| formula | case | method | remark | ΔBE(C 1s) vs. C bonded to 3 H and 1 Si in Me3SiNMe2(g) [eV] |
|---|---|---|---|---|
| silanol-terminated SiO2 (α-cristobalite, (101) face) with 4.9 single ≡Si–OH sites per nm² | C atom (in C3H9O3Si; bonded to 3 H and Si; one of 2 alike) of the adsorbed product of the step O-SiMe3* + O3 → O-SiMe2(OOOMe)* (earlier: SiMe3(NMe2) binds at O-H and loses NMe2 as HNMe2), coverage 0.61 per nm² | HSE06 ΔSCF on r2SCAN+rVV10 geometries | not checked against measurements; the product may have lower forms | 0.18 |